DFT results

Task: estimate the HSE06 ΔSCF result for a Si atom (bonded to 3 O at 1.63 to 1.65 Å and 1 Si at 2.53 Å; 1.3 Å from the defect's centre; 4.6 Å into the amorphous SiO2 from the interface) at an O vacancy (charge 0; 5.6 Å into the amorphous SiO2 from the interface) in a stack of atomistic model 3 of SiO2 on the (001) surface of silicon (remark: atoms' shifts narrowly missed their lab check; one small model of the interface; the frozen core made Si's shifts 12% too large in test molecules; includes this model's interface dipole).
Answer: core-level Si 2p binding-energy shift (relative to the mean line inside the Si without the defect) 3.57 eV